Simulation summary

With r²SCAN+rVV10, we obtain for monoclinic NaHgAlCl<sub>4</sub> (P2<sub>1</sub>/m) a mean atoms-in-molecules (AIM) charge on Na of 0.90 e, a mean atoms-in-molecules (AIM) charge on Hg of 0.03 e, a mean atoms-in-molecules (AIM) charge on Al of 2.46 e and a mean atoms-in-molecules (AIM) charge on Cl of -0.84 e. Calculations on cubic VIr<sub>7</sub> (Fm-3m) with r2SCAN yield an ε<sub>2</sub> at 3 eV excluding the intraband (Drude) term of 23 and an ε<sub>2</sub> at 5 eV excluding the intraband (Drude) term of 9.2. Calculations on orthorhombic YVPt<sub>2</sub>Sn<sub>2</sub> (Pmn2<sub>1</sub>) with r2SCAN yield an a-axis hole mass m<sub>h</sub>,a of 0.72 m_e, a m<sub>h</sub>* (∥ c) of 1.5 m_e and a b-axis hole effective mass of 15 m_e. Calculations on orthorhombic Ba<sub>3</sub>GeAs<sub>4</sub> (Pnma) with r²SCAN+rVV10 yield a volume per atom of 30.2 Å³/atom.